{"compound": "a-InGaZnO (In:Ga:Zn = 1:4:1)", "system": "O atom (bonded to 3 Ga; 3.06 Å from the defect) at an O vacancy holding one H (charge -1; as H on metal; the missing O was bonded to 3 Ga; nearest metals Ga at 1.7 Å, Ga at 1.7 Å, Ga at 1.7 Å, Ga at 3.5 Å and Ga at 3.7 Å)", "method": "HSE06 on r2SCAN geometries", "remark": "such values missed their lab check; a learned potential made the glass; metals trap two of the electrons, and in HSE06 such forms are almost never as stable as charge +1; the sign means little, as η is near 1", "quadrupole coupling C_Q of ¹⁷O [MHz]": -5.16}
{"compound": "W", "space_group": "Im-3m, No. 229", "system": "ruthenium on the tungsten sublattice at the γus configuration for (112) slip by 1/2[11-1]", "method": "DFT (r2SCAN)", "Bader charge of Ru (on the site nearest the fault plane) [e]": -0.77, "distance from Ru to its nearest atom (on the site nearest the fault plane) [Å]": 2.637, "Bader charge of Ru (far from the fault) [e]": -0.75, "distance from Ru to its nearest atom (far from the fault) [Å]": 2.753, "relaxation volume (far from the fault) [Å³]": -1.9}
{"compound": "polar orthorhombic (Pca21) HfO2 with Si on 6.25% of the cation sites and Sn on 6.25% of the cation sites", "system": "stress-free, one quasi-random Hf28Si2Sn2O64 cell", "method": "DFT-PBEsol", "remark": "not checked against measurements; the polar phase is strongly distorted", "mean optical permittivity": 4.99}
{"compound": "gas-phase DEA channel ScCl3(py) + e⁻ → Cl⁻ + ScCl2(py)", "system": "py: pyridine", "method": "PBE0-D3(BJ)//ωB97X-D3(BJ)", "remark": "not checked against measurements", "thermochemical threshold energy at 0 K [eV]": 1.68}
{"compound": "amorphous In-Ga-Zn oxide (In:Ga:Zn = 1:3:6)", "system": "Zn atom (bonded to 4 O; 2.75 Å from the defect) at an O vacancy (charge 0; the missing O was bonded to 1 In, 1 Ga and 2 Zn; nearest metals Zn at 1.6 Å, Zn at 1.7 Å, In at 2.2 Å, Ga at 2.4 Å and Zn at 2.8 Å)", "method": "DFT (r2SCAN)", "remark": "not checked against measurements; a learned potential made the glass; with the core hole its sign may differ", "initial-state Zn 1s binding-energy shift (relative to its element's mean in the defect-free film) [eV]": 0.40, "initial-state Zn 1s binding-energy shift (relative to the same atom without the defect) [eV]": 0.08}
{"compound": "GaN", "system": "lithium substitutional on gallium complexed with an indium substitutional on gallium, charge 0, spin 1, about C1 symmetry, nucleus: Ga with 4 N at 1.92 to 1.95 Å, 1.95 Å from the atom with the most spin", "method": "hybrid DFT (HSE06)", "quadrupole coupling eQVzz/h of ⁶⁹Ga [MHz]": 13.5, "field-gradient asymmetry η": 0.55, "net spin on the atom (in its Voronoi cell) [electrons]": -0.005, "net s spin on the atom (in its PAW sphere) [electrons]": -0.006, "net p spin on the atom (in its PAW sphere) [electrons]": -0.010, "net d spin on the atom (in its PAW sphere) [electrons]": 0.010}
{"compound": "amorphous In-Zn oxide (In:Zn = 2:1)", "system": "O atom (bonded to 3 In and 1 Zn; 3.15 Å from the defect) at interstitial H (charge +1; as a hydroxyl; nearest metals Zn at 2.4 Å, In at 2.6 Å, In at 2.8 Å, In at 2.8 Å and In at 3.4 Å)", "method": "DFT (r2SCAN)", "remark": "such values missed their lab check; a learned potential made the glass; includes a lasting rearrangement of the glass", "quadrupole coupling C_Q of ¹⁷O [MHz]": -3.27, "field-gradient asymmetry η": 0.89}
{"compound": "H-covered Ru(0001) (θ = 1 ML, fcc sites)", "system": "O atom (in a molecule with no bond to the surface; bonded to C and Hf; O-C 1.39 Å, O-Hf 1.90 Å) of intact adsorbed Hf(OMe)4, coverage 0.99 per nm²", "method": "r2SCAN on r2SCAN+rVV10 geometries", "Bader charge of O (ground state) [e]": -1.23}
{"compound": "5-atom gold cluster supported on clean CoSi2(111) with Si-Co-Si trilayer termination", "system": "lowest flat-lying form", "method": "r2SCAN+rVV10", "shortest Au-Au distance within the cluster [Å]": 2.72, "shortest distance to a surface Si atom [Å]": 2.47, "net Bader charge on the cluster [e]": -1.79, "net Hirshfeld spin moment on the cluster [μB]": 0.0, "adhesion energy against the free cluster frozen in this shape (positive if bound) [eV]": 11.74}
{"compound": "reaction TaH(NH2)Cp2* → TaHCp2* + NH2* on N-terminated ε-TaN(10-11)", "method": "optB88-vdW//rev-vdW-DF2", "remark": "the same calculation in rev-vdW-DF2 missed its lab check; an adsorbate's ring lies on the surface, and has nearly left its metal", "activation barrier from the adsorbed reactant [eV]": 0.91}
{"compound": "splitting of surface-bound CH3CH2I into surface-bound C2H5 and I on the iridium (111) surface already carrying 1.9 cyclopentadienyl ligands per square nanometer", "system": "1.61 nm² cell", "method": "harmonic transition-state theory on RPBE//rev-vdW-DF2", "remark": "the layer has a lower arrangement that the search missed; further bonds break past the saddle", "log10 of the backward rate constant in s⁻¹ (300 °C, per site at unit coverages)": 1.6}
{"compound": "excess Ti atom in non-crystalline AlN", "system": "mean over cells' lowest sites", "method": "PBEsol on r2SCAN geometries", "remark": "not checked against measurements; a learned potential made the glass", "transition level above valence band (+4/+2) [eV]": 0.60}
{"compound": "elementary step Al(CH3)I2* → AlI2* + CH3* over Al/Cu-terminated η2-CuAl(001) with lattice axes ordered b < c < a", "method": "rev-vdW-DF2", "remark": "this method missed its lab check", "activation barrier from the adsorbed reactant [eV]": 0.61, "energy of the transition state relative to the gas-phase reactant [eV]": -1.67}
{"compound": "a shorted capacitor of polar (Pca21) Hf0.5Zr0.5O2 (001) between TaN(001) electrodes", "system": "8 cation planes thick, ordered alloy, rock-salt TaN strained to fit the film, abrupt single-domain model, polarization counted from cubic fluorite", "method": "PBEsol with a finer k-mesh on r2SCAN+rVV10 geometries", "remark": "the same calculation in r2SCAN+rVV10 missed its lab check; the electrode is strained by up to 6.9%; includes any change in the interface's bonding", "change in the electron barrier on polarization switching (pointing away from the electrode minus toward it) [eV]": 0.43}
{"compound": "pristine molybdenum (110) substrate", "system": "C atom (bonded to H and 2 C, and to Mo of the surface; C-C 1.44 to 1.45 Å, C-surface Mo 2.61 Å) of intact adsorbed NiCp2, coverage 0.89 per nm²", "method": "PBEsol ΔSCF on r2SCAN+rVV10 geometries", "remark": "its lab check passed, but had no case like this; partly dissociated, with a bond stretched by over 18%; at best metastable, as a reacted form is lower", "core-level C 1s binding energy (from the Fermi level, calibrated to one measured line) [eV]": 284.56}
{"compound": "breaking of the Si-O bond in SiF3-OAl(OH)3⁻ by HF2⁻ in aqueous solution, with the anion as a cluster model of a silicate of Al", "system": "3 further explicit waters, etchant at 1 mol/L, associative path", "method": "PBE0-D3(BJ)/SMD//B3LYP-D4", "remark": "this method missed its lab check; continuum solvation is poor at so high a charge; includes the metal's uptake of water; the metal may hold too few waters; forms with a further bridge, which can be much lower, were left out", "Gibbs energy of the third intermediate relative to the separated reactants (adduct, 25 °C) [kJ/mol]": 11.6, "Gibbs energy of the fourth transition state relative to the separated reactants (Si-O breaks, 25 °C) [kJ/mol]": 36.1, "Gibbs energy of the product complex relative to the separated reactants (25 °C) [kJ/mol]": -7.8}
{"compound": "antipolar orthorhombic (Pbca) HfO2 with Y on 12.5% of the cation sites and compensating vacancies on 3.12% of the O sites", "system": "clamped to the polar phase's (111) plane at 0% biaxial strain, in its own lowest orientation, one quasi-random Hf28Y4O62 cell", "method": "HSE06 on r2SCAN+rVV10 geometries", "remark": "not checked against measurements", "highest filled level relative to the polar Pca21 film's (aligned at the anions) [eV]": -0.07, "lowest empty level relative to the polar Pca21 film's (aligned at the anions) [eV]": 0.00}
{"compound": "polar orthorhombic HfO2", "space_group": "Pca2_1, No. 29", "system": "silicon substitutional on hafnium complexed with an aluminum substitutional on hafnium, charge 0, spin 1/2, about C1 symmetry, nucleus: O with 1 Al at 1.89 Å and 2 Hf at 2.07 to 2.20 Å, 2.38 Å from the atom with the most spin", "method": "PBEsol on HSE06 geometries", "remark": "a lower, rearranged state exists; the electron may be partly the host's own", "isotropic ¹⁷O hyperfine coupling a [MHz]": -23.2, "axial ¹⁷O hyperfine coupling b (A∥ = a + 2b) [MHz]": -35.1, "quadrupole coupling eQVzz/h of ¹⁷O [MHz]": -1.93, "net spin on the atom (in its Voronoi cell) [electrons]": 0.224}
{"compound": "SiC", "space_group": "P63mc", "system": "N on Si's site at the Si core of the basal 90° Shockley partial, 4H polytype, Burgers vector 1/3⟨1-100⟩, line along ⟨11-20⟩, glide plane (0001), core structure: glide set, with the single-period reconstruction, one defect per 12.3 Å of line", "method": "DFT (r2SCAN)", "remark": "this method missed its lab check in Si; the clean core has a lower form, which was corrected for", "binding energy to the dislocation (positive if they attract, Fermi level at mid-gap, charge 0 at the core and +1 in the bulk) [eV]": 3.44, "binding energy to the dislocation (positive if they attract, charge +1) [eV]": 2.92, "binding energy to the dislocation (positive if they attract, charge 0) [eV]": 3.47, "binding energy to the dislocation (positive if they attract, charge -1) [eV]": 3.78}
{"compound": "gaseous NiBr2", "system": "name: nickel dibromide", "method": "binary-encounter-Bethe (BEB) theory on G0W0 levels//ωB97X-D3(BJ)", "remark": "not checked against measurements", "total electron-impact ionization cross section at 100 eV [Å²]": 10.8, "total electron-impact ionization cross section at 200 eV [Å²]": 8.73, "total electron-impact ionization cross section at 500 eV [Å²]": 5.36, "total electron-impact ionization cross section at 1000 eV [Å²]": 3.34}
{"compound": "O-site Cl dopant in a-InGaZnO4", "method": "hybrid DFT (HSE06)", "remark": "a learned potential made the glass; not checked against measurements; a lower hop is often missed; one hop doesn't show how mobile it is", "standard deviation over sites of the lowest single-hop barrier (charge +1, Cl moves to another place) [eV]": 0.88}
{"compound": "subsurface interstitial O under the Mo/Si-terminated tetragonal MoSi2(110) surface", "system": "the most weakly bound atom of an adsorbed layer of 5.6 O atoms/nm² (3 per cell), with the others left on the surface, most stable site 2.15 to 4.3 Å deep", "method": "BEEF-vdW on rescaled rev-vdW-DF2 geometries", "remark": "the same calculation in rev-vdW-DF2 missed its lab check on pure metals", "energy relative to O on the surface [eV]": 3.88}
{"compound": "hydroxylated hexagonal La2O3(0001), with 10.0 OH per nm²", "system": "surface O atom (bonded to H and 2 La; 0.2 Å above the adsorbate-free surface's top heavy atom) beside reacted XeF2 (split into Xe (with no bond to the surface) and 2 × F (on La)), coverage 0.83 per nm²", "method": "r2SCAN on r2SCAN+rVV10 geometries", "remark": "one of several forms of this termination; the surface is metastable, as it has a lower form; other products may be lower; a little less sure, as it converged slowly", "Bader charge of O (with the core hole, counting its charge) [e]": -0.82}
{"compound": "SiO2/Si0.5Ge0.5(001) stack with the Si0.5Ge0.5 coherently strained to silicon", "system": "O vacancy (charge 0; 4.5 Å into the amorphous SiO2 from the interface; nearest its centre are Si at 1.3 Å, Si at 1.3 Å and O at 2.2 Å) in a stack", "method": "PBEsol on HSE06 geometries", "remark": "atoms' shifts narrowly missed their lab check; one small model of the interface; the alloy is an ordered stand-in", "initial-state Si 2p binding-energy shift caused by the defect (one atom 3.6 Å from the defect's centre) [eV]": 0.09, "initial-state Si 2p binding-energy shift caused by the defect (one atom 3.7 Å from the defect's centre) [eV]": 0.09, "initial-state O 1s binding-energy shift caused by the defect (one atom 3.8 Å from the defect's centre) [eV]": -0.04, "initial-state Si 2p binding-energy shift caused by the defect (one atom 4.0 Å from the defect's centre, the lower in value of 2 sorts there) [eV]": -0.03, "initial-state Si 2p binding-energy shift caused by the defect (one atom 4.0 Å from the defect's centre, the higher in value of 2 sorts there) [eV]": 0.10, "initial-state Si 2p binding-energy shift caused by the defect (one atom 4.1 Å from the defect's centre) [eV]": 0.04}